Relaxed structures from a DFT study of Pt(cyclo[CCHCHCHCH])(CH3)3 adsorbed on Pt(111)

They can include metastable forms and reference structures, such as a clean host or a free molecule. Learned potentials proposed many of the starting structures, and made any amorphous part.

A slab (C8H13Pt77), relaxed in rev-vdW-DF2 with the first 38 atoms held:
98
Lattice="12.1874 0 0 -6.0937 10.5546 0 0 0 25" pbc="T T F"
Pt 0 0 6
Pt 4.811 0.555 6
Pt 9.622 1.111 6
Pt 2.245 1.667 6
Pt 7.056 2.222 6
Pt -0.321 2.777 6
Pt 4.49 3.333 6
Pt 9.301 3.889 6
Pt 1.924 4.444 6
Pt 6.735 5 6
Pt -0.641 5.555 6
Pt 4.169 6.111 6
Pt -3.207 6.666 6
Pt 1.604 7.222 6
Pt 6.414 7.777 6
Pt -0.962 8.333 6
Pt 3.849 8.888 6
Pt -3.528 9.444 6
Pt 1.283 9.999 6
Pt 3.207 0.37 8.283
Pt 8.018 0.926 8.283
Pt 0.641 1.481 8.283
Pt 5.452 2.037 8.283
Pt 10.263 2.592 8.283
Pt 2.886 3.148 8.283
Pt 7.697 3.703 8.283
Pt 0.321 4.259 8.283
Pt 5.132 4.814 8.283
Pt -2.245 5.37 8.283
Pt 2.566 5.925 8.283
Pt 7.377 6.481 8.283
Pt 0 7.036 8.283
Pt 4.811 7.592 8.283
Pt -2.566 8.147 8.283
Pt 2.245 8.703 8.283
Pt -5.132 9.258 8.283
Pt -0.321 9.814 8.283
Pt 4.49 10.369 8.283
Pt 6.444 0.731 10.542
Pt 3.871 1.838 10.53
Pt 8.683 2.41 10.525
Pt 1.301 2.958 10.537
Pt 6.115 3.521 10.531
Pt -1.26 4.073 10.532
Pt 3.552 4.62 10.524
Pt 8.356 5.187 10.535
Pt 0.99 5.748 10.548
Pt -1.591 6.854 10.527
Pt -1.915 9.626 10.517
Pt 1.582 0.177 10.591
Pt 11.257 1.271 10.589
Pt 5.802 6.324 10.59
Pt 3.221 7.407 10.555
Pt -4.192 7.962 10.595
Pt 0.666 8.518 10.556
Pt 5.448 9.07 10.58
Pt 2.901 10.178 10.559
Pt 4.879 0.569 12.843
Pt 9.62 1.176 12.803
Pt 2.337 1.709 12.827
Pt 7.095 2.227 12.838
Pt -0.274 2.828 12.833
Pt 4.552 3.329 12.832
Pt 9.354 3.906 12.839
Pt 1.962 4.446 12.835
Pt 6.796 4.964 12.835
Pt -0.588 5.568 12.84
Pt 4.184 6.047 12.798
Pt -3.119 6.639 12.832
Pt -0.917 8.328 12.82
Pt 3.865 8.883 12.846
Pt -3.389 9.467 12.805
Pt 1.611 7.202 12.902
Pt 1.285 10.031 12.904
Pt 0.104 0.06 13.002
Pt 6.535 7.749 13.009
C 4.509 8.964 14.794
C 5.535 7.9 14.963
C 5.257 10.241 14.956
C 6.839 8.496 15.059
Pt 2.381 8.742 15.132
C -5.524 9.968 15.056
H 10.877 0.608 15.297
H 5.294 6.894 15.31
H -0.085 7.727 15.39
H 1.31 0.084 15.494
H -4.471 8.02 15.498
H -0.13 9.517 15.606
H 3.091 6.385 15.916
C 0.408 8.592 15.863
H 8.611 0.543 16.178
C 2.836 7.262 16.529
C 2.596 10.123 16.683
H 0.399 8.457 16.953
H 1.962 7.048 17.152
H 3.683 7.571 17.154
H 3.572 10.01 17.169
H 1.793 10.009 17.418

A slab (C8H13Pt77), relaxed in rev-vdW-DF2 with the first 38 atoms held:
98
Lattice="12.1874 0 0 -6.0937 10.5546 0 0 0 25" pbc="T T F"
Pt 0 0 6
Pt 4.811 0.555 6
Pt 9.622 1.111 6
Pt 2.245 1.667 6
Pt 7.056 2.222 6
Pt -0.321 2.777 6
Pt 4.49 3.333 6
Pt 9.301 3.889 6
Pt 1.924 4.444 6
Pt 6.735 5 6
Pt -0.641 5.555 6
Pt 4.169 6.111 6
Pt -3.207 6.666 6
Pt 1.604 7.222 6
Pt 6.414 7.777 6
Pt -0.962 8.333 6
Pt 3.849 8.888 6
Pt -3.528 9.444 6
Pt 1.283 9.999 6
Pt 3.207 0.37 8.283
Pt 8.018 0.926 8.283
Pt 0.641 1.481 8.283
Pt 5.452 2.037 8.283
Pt 10.263 2.592 8.283
Pt 2.886 3.148 8.283
Pt 7.697 3.703 8.283
Pt 0.321 4.259 8.283
Pt 5.132 4.814 8.283
Pt -2.245 5.37 8.283
Pt 2.566 5.925 8.283
Pt 7.377 6.481 8.283
Pt 0 7.036 8.283
Pt 4.811 7.592 8.283
Pt -2.566 8.147 8.283
Pt 2.245 8.703 8.283
Pt -5.132 9.258 8.283
Pt -0.321 9.814 8.283
Pt 4.49 10.369 8.283
Pt 1.642 0.186 10.525
Pt 6.429 0.751 10.538
Pt 11.231 1.298 10.528
Pt 8.65 2.428 10.54
Pt 1.297 2.953 10.522
Pt -1.275 4.087 10.543
Pt 8.342 5.198 10.523
Pt 0.965 5.736 10.544
Pt -4.135 7.969 10.528
Pt 5.48 9.08 10.53
Pt 2.895 10.195 10.525
Pt 3.882 1.885 10.579
Pt 6.065 3.534 10.598
Pt 3.549 4.653 10.569
Pt 5.762 6.314 10.588
Pt -1.575 6.862 10.56
Pt 3.217 7.398 10.596
Pt 0.684 8.498 10.596
Pt -1.868 9.629 10.558
Pt 0.055 0.043 12.828
Pt 9.64 1.156 12.83
Pt 2.278 1.646 12.819
Pt -0.34 2.777 12.819
Pt 9.332 3.913 12.839
Pt 1.875 4.37 12.758
Pt 6.847 5.021 12.827
Pt -3.155 6.702 12.838
Pt 6.551 7.874 12.838
Pt 3.915 9.008 12.795
Pt -3.441 9.481 12.836
Pt 1.324 10.052 12.834
Pt 4.861 0.596 12.852
Pt 7.07 2.26 12.85
Pt -0.667 5.562 12.909
Pt 1.674 7.187 12.91
Pt -0.907 8.364 12.918
Pt 4.383 6.257 12.981
Pt 4.459 3.42 13.054
C 2.18 6.196 14.743
C 2.28 4.694 14.754
C 3.721 4.278 14.92
C 3.555 6.656 15.001
C 4.462 5.547 15.068
Pt 0.222 7.103 15.158
H 1.527 4.127 15.313
H 3.802 7.673 15.313
H 5.472 5.601 15.476
H -1.932 8.663 15.519
H 3.949 3.454 15.61
H -2.392 6.931 15.65
H 1.546 9.259 15.666
C -1.645 7.687 15.94
C 1.09 8.547 16.371
H -0.368 5.022 16.596
C 0.229 5.902 16.873
H -1.604 7.77 17.034
H 1.85 8.092 17.018
H 0.316 9.038 16.972
H 1.256 5.616 17.127
H -0.23 6.424 17.718

A slab (C8H13Pt77), relaxed in rev-vdW-DF2 with the first 38 atoms held:
98
Lattice="12.1874 0 0 -6.0937 10.5546 0 0 0 25" pbc="T T F"
Pt 0 0 6
Pt 4.811 0.555 6
Pt 9.622 1.111 6
Pt 2.245 1.667 6
Pt 7.056 2.222 6
Pt -0.321 2.777 6
Pt 4.49 3.333 6
Pt 9.301 3.889 6
Pt 1.924 4.444 6
Pt 6.735 5 6
Pt -0.641 5.555 6
Pt 4.169 6.111 6
Pt -3.207 6.666 6
Pt 1.604 7.222 6
Pt 6.414 7.777 6
Pt -0.962 8.333 6
Pt 3.849 8.888 6
Pt -3.528 9.444 6
Pt 1.283 9.999 6
Pt 3.207 0.37 8.283
Pt 8.018 0.926 8.283
Pt 0.641 1.481 8.283
Pt 5.452 2.037 8.283
Pt 10.263 2.592 8.283
Pt 2.886 3.148 8.283
Pt 7.697 3.703 8.283
Pt 0.321 4.259 8.283
Pt 5.132 4.814 8.283
Pt -2.245 5.37 8.283
Pt 2.566 5.925 8.283
Pt 7.377 6.481 8.283
Pt 0 7.036 8.283
Pt 4.811 7.592 8.283
Pt -2.566 8.147 8.283
Pt 2.245 8.703 8.283
Pt -5.132 9.258 8.283
Pt -0.321 9.814 8.283
Pt 4.49 10.369 8.283
Pt 1.595 0.187 10.54
Pt 11.216 1.297 10.535
Pt 3.838 1.851 10.525
Pt 1.265 2.967 10.537
Pt 3.523 4.635 10.549
Pt 0.957 5.746 10.54
Pt -1.595 6.863 10.524
Pt -4.172 7.968 10.549
Pt 0.654 8.531 10.536
Pt -1.919 9.638 10.534
Pt 2.893 10.179 10.534
Pt 6.421 0.762 10.551
Pt 8.652 2.417 10.567
Pt 6.099 3.526 10.565
Pt -1.306 4.081 10.551
Pt 8.331 5.185 10.564
Pt 5.775 6.293 10.575
Pt 3.224 7.385 10.585
Pt 5.467 9.052 10.584
Pt -0.006 0.059 12.84
Pt 4.815 0.576 12.834
Pt 9.619 1.124 12.833
Pt 2.221 1.689 12.834
Pt -0.35 2.805 12.846
Pt 4.448 3.296 12.797
Pt 1.88 4.449 12.833
Pt -0.648 5.572 12.839
Pt -3.146 6.708 12.796
Pt 1.566 7.255 12.839
Pt -0.952 8.367 12.836
Pt 3.829 8.924 12.848
Pt -3.501 9.491 12.83
Pt 1.278 10.032 12.846
Pt 7.05 2.224 12.917
Pt 9.308 3.908 12.916
Pt 6.71 5.046 12.857
Pt 4.085 6.113 12.934
Pt 6.447 7.873 12.93
C 6.19 5.755 14.706
C 4.724 5.762 14.977
C 6.615 7.157 14.973
Pt 7.54 3.934 15.14
H 4.2 4.846 15.261
H 7.646 7.391 15.25
H 8.305 1.446 15.581
H 9.734 2.549 15.626
C 4.386 7.037 15.59
C 5.498 7.858 15.587
C 8.697 2.401 15.962
H 5.314 2.93 15.96
H 3.399 7.289 15.976
H 5.549 8.876 15.971
H -3.065 5.748 16.056
C 6.128 3.367 16.557
C 8.422 5.109 16.614
H 8.658 2.406 17.059
H 5.782 4.244 17.117
H 7.66 5.71 17.124
H 6.542 2.618 17.24
H 8.964 4.49 17.336

A slab (C8H13Pt77), relaxed in rev-vdW-DF2 with the first 38 atoms held:
98
Lattice="12.1874 0 0 -6.0937 10.5546 0 0 0 25" pbc="T T F"
Pt 0 0 6
Pt 4.811 0.555 6
Pt 9.622 1.111 6
Pt 2.245 1.667 6
Pt 7.056 2.222 6
Pt -0.321 2.777 6
Pt 4.49 3.333 6
Pt 9.301 3.889 6
Pt 1.924 4.444 6
Pt 6.735 5 6
Pt -0.641 5.555 6
Pt 4.169 6.111 6
Pt -3.207 6.666 6
Pt 1.604 7.222 6
Pt 6.414 7.777 6
Pt -0.962 8.333 6
Pt 3.849 8.888 6
Pt -3.528 9.444 6
Pt 1.283 9.999 6
Pt 3.207 0.37 8.283
Pt 8.018 0.926 8.283
Pt 0.641 1.481 8.283
Pt 5.452 2.037 8.283
Pt 10.263 2.592 8.283
Pt 2.886 3.148 8.283
Pt 7.697 3.703 8.283
Pt 0.321 4.259 8.283
Pt 5.132 4.814 8.283
Pt -2.245 5.37 8.283
Pt 2.566 5.925 8.283
Pt 7.377 6.481 8.283
Pt 0 7.036 8.283
Pt 4.811 7.592 8.283
Pt -2.566 8.147 8.283
Pt 2.245 8.703 8.283
Pt -5.132 9.258 8.283
Pt -0.321 9.814 8.283
Pt 4.49 10.369 8.283
Pt 6.424 0.738 10.536
Pt 3.851 1.846 10.518
Pt 6.106 3.513 10.529
Pt 3.53 4.622 10.53
Pt 8.351 5.181 10.536
Pt 0.955 5.738 10.547
Pt 5.777 6.299 10.531
Pt 3.213 7.405 10.526
Pt -4.164 7.954 10.541
Pt 0.651 8.517 10.532
Pt -1.926 9.628 10.528
Pt 1.571 0.18 10.584
Pt 11.232 1.299 10.574
Pt 8.678 2.397 10.559
Pt 1.265 2.961 10.566
Pt -1.267 4.056 10.6
Pt -1.597 6.837 10.55
Pt 5.465 9.102 10.587
Pt 2.902 10.201 10.561
Pt 4.842 0.558 12.834
Pt 2.347 1.681 12.787
Pt 7.051 2.233 12.833
Pt 4.516 3.341 12.83
Pt 9.248 3.932 12.847
Pt 1.968 4.483 12.824
Pt 6.72 4.997 12.833
Pt 4.182 6.105 12.832
Pt 1.597 7.221 12.838
Pt 6.411 7.745 12.833
Pt -0.94 8.349 12.821
Pt 3.816 8.834 12.809
Pt -3.48 9.438 12.819
Pt 1.279 9.996 12.832
Pt 9.595 1.116 12.901
Pt -0.26 2.806 12.939
Pt -0.627 5.581 12.912
Pt -3.213 6.688 12.851
Pt -6.066 10.508 13.009
C 10.263 1.27 14.895
H -3.293 6.784 14.889
C 11.238 0.152 15.011
C 0.378 0.69 15.04
C 0.257 2.165 14.992
C -1.135 2.55 14.959
H 1.062 2.81 15.349
Pt -1.841 4.489 15.282
H 4.87 9.721 15.39
H 1.245 0.183 15.466
H 9.338 1.203 15.482
C -2.512 6.442 15.647
H -1.702 7.187 15.621
H 8.132 3.587 16.214
H 0.455 5.145 16.261
H -3.055 6.532 16.606
C 9.064 3.82 16.752
C -0.45 4.809 16.789
H 9.474 2.923 17.233
H -0.264 3.876 17.335
H 8.891 4.603 17.499
H -0.806 5.59 17.471

A slab (C8H13Pt77), relaxed in rev-vdW-DF2 with the first 38 atoms held:
98
Lattice="12.1874 0 0 -6.0937 10.5546 0 0 0 25" pbc="T T F"
Pt 0 0 6
Pt 4.811 0.555 6
Pt 9.622 1.111 6
Pt 2.245 1.667 6
Pt 7.056 2.222 6
Pt -0.321 2.777 6
Pt 4.49 3.333 6
Pt 9.301 3.889 6
Pt 1.924 4.444 6
Pt 6.735 5 6
Pt -0.641 5.555 6
Pt 4.169 6.111 6
Pt -3.207 6.666 6
Pt 1.604 7.222 6
Pt 6.414 7.777 6
Pt -0.962 8.333 6
Pt 3.849 8.888 6
Pt -3.528 9.444 6
Pt 1.283 9.999 6
Pt 3.207 0.37 8.283
Pt 8.018 0.926 8.283
Pt 0.641 1.481 8.283
Pt 5.452 2.037 8.283
Pt 10.263 2.592 8.283
Pt 2.886 3.148 8.283
Pt 7.697 3.703 8.283
Pt 0.321 4.259 8.283
Pt 5.132 4.814 8.283
Pt -2.245 5.37 8.283
Pt 2.566 5.925 8.283
Pt 7.377 6.481 8.283
Pt 0 7.036 8.283
Pt 4.811 7.592 8.283
Pt -2.566 8.147 8.283
Pt 2.245 8.703 8.283
Pt -5.132 9.258 8.283
Pt -0.321 9.814 8.283
Pt 4.49 10.369 8.283
Pt 6.429 0.757 10.531
Pt 11.268 1.312 10.541
Pt 3.843 1.859 10.522
Pt 8.694 2.434 10.539
Pt 1.286 2.967 10.541
Pt 6.089 3.525 10.529
Pt 3.507 4.651 10.533
Pt 8.349 5.179 10.546
Pt 5.775 6.3 10.54
Pt 3.21 7.433 10.517
Pt 5.475 9.091 10.529
Pt 2.919 10.214 10.524
Pt 1.658 0.146 10.612
Pt -1.268 4.111 10.6
Pt 0.928 5.761 10.573
Pt -1.607 6.881 10.59
Pt -4.152 7.963 10.559
Pt 0.63 8.546 10.563
Pt -1.912 9.624 10.605
Pt 4.833 0.695 12.805
Pt 9.687 1.175 12.842
Pt 2.26 1.704 12.845
Pt 7.093 2.262 12.811
Pt 4.468 3.383 12.823
Pt 1.918 4.487 12.839
Pt 6.645 5.003 12.831
Pt 4.155 6.154 12.829
Pt -3.284 6.629 12.817
Pt 1.697 7.269 12.796
Pt 6.371 7.825 12.819
Pt 3.897 8.951 12.837
Pt 1.419 10.109 12.823
Pt 0.042 0.036 12.856
Pt -0.29 2.818 12.854
Pt 9.309 3.882 12.925
Pt -0.657 5.657 12.981
Pt -0.773 8.55 12.957
Pt -3.492 9.395 13.056
C -2.697 6.917 14.747
C -1.246 6.534 14.854
C -2.818 8.41 14.912
C -0.514 7.806 15.009
C -1.436 8.898 15.047
Pt 8.015 5.412 15.091
H 5.735 3.985 15.389
H 0.516 7.867 15.364
H -1.186 9.897 15.407
H -0.971 5.697 15.509
H 7.175 2.927 15.605
H 6.622 7.539 15.588
H -3.605 8.82 15.559
C 6.728 3.903 15.854
C 6.924 6.728 16.271
H 9.78 4.136 16.508
H 6.039 6.213 16.659
C 9.103 4.943 16.826
H 6.625 4 16.943
H 7.543 7.11 17.093
H -2.521 5.815 17.175
H 8.437 4.59 17.618

A slab (C8H13Pt77), relaxed in rev-vdW-DF2 with the first 38 atoms held:
98
Lattice="12.1874 0 0 -6.0937 10.5546 0 0 0 25" pbc="T T F"
Pt 0 0 6
Pt 4.811 0.555 6
Pt 9.622 1.111 6
Pt 2.245 1.667 6
Pt 7.056 2.222 6
Pt -0.321 2.777 6
Pt 4.49 3.333 6
Pt 9.301 3.889 6
Pt 1.924 4.444 6
Pt 6.735 5 6
Pt -0.641 5.555 6
Pt 4.169 6.111 6
Pt -3.207 6.666 6
Pt 1.604 7.222 6
Pt 6.414 7.777 6
Pt -0.962 8.333 6
Pt 3.849 8.888 6
Pt -3.528 9.444 6
Pt 1.283 9.999 6
Pt 3.207 0.37 8.283
Pt 8.018 0.926 8.283
Pt 0.641 1.481 8.283
Pt 5.452 2.037 8.283
Pt 10.263 2.592 8.283
Pt 2.886 3.148 8.283
Pt 7.697 3.703 8.283
Pt 0.321 4.259 8.283
Pt 5.132 4.814 8.283
Pt -2.245 5.37 8.283
Pt 2.566 5.925 8.283
Pt 7.377 6.481 8.283
Pt 0 7.036 8.283
Pt 4.811 7.592 8.283
Pt -2.566 8.147 8.283
Pt 2.245 8.703 8.283
Pt -5.132 9.258 8.283
Pt -0.321 9.814 8.283
Pt 4.49 10.369 8.283
Pt 6.425 0.724 10.527
Pt 3.847 1.84 10.532
Pt 8.656 2.396 10.521
Pt 6.082 3.516 10.527
Pt -1.285 4.07 10.527
Pt 8.331 5.18 10.531
Pt -1.602 6.846 10.524
Pt 0.653 8.498 10.541
Pt -1.92 9.616 10.521
Pt 1.586 0.185 10.56
Pt 11.236 1.28 10.551
Pt 1.29 2.98 10.569
Pt 3.507 4.621 10.564
Pt 0.984 5.732 10.576
Pt 5.775 6.316 10.591
Pt 3.225 7.413 10.601
Pt -4.194 7.958 10.575
Pt 5.457 9.066 10.569
Pt 2.909 10.147 10.582
Pt 4.82 0.551 12.83
Pt 9.581 1.167 12.804
Pt 2.264 1.658 12.825
Pt 7.05 2.203 12.831
Pt -0.344 2.791 12.814
Pt 4.505 3.289 12.835
Pt 9.297 3.892 12.832
Pt 6.753 4.941 12.822
Pt -0.658 5.555 12.818
Pt 4.156 5.985 12.844
Pt -3.167 6.641 12.824
Pt -0.946 8.32 12.838
Pt -3.452 9.457 12.8
Pt 1.25 10.005 12.835
Pt -0.009 0.053 12.916
Pt 1.57 7.224 12.884
Pt 1.885 4.41 13.038
Pt 6.486 7.745 12.962
Pt 3.836 8.897 12.963
C 5.778 10 14.919
C 5.806 7.617 14.986
C 4.38 8.057 14.962
C 6.629 8.788 14.985
C 4.365 9.501 14.982
C 1.663 4.377 15.079
Pt 2.964 6.725 15.188
H 0.697 3.907 15.328
H -4.522 8.816 15.323
H 6.103 6.654 15.399
H 3.557 10.111 15.388
H -0.04 0.303 15.543
H 1.515 5.407 15.537
H 2.489 3.845 15.563
H 1.415 8.661 15.999
H 4.574 5.082 16.422
C 1.902 7.865 16.579
C 3.929 5.876 16.828
H 1.15 7.224 17.06
H 2.58 8.281 17.334
H 4.525 6.624 17.364
H 3.176 5.452 17.505
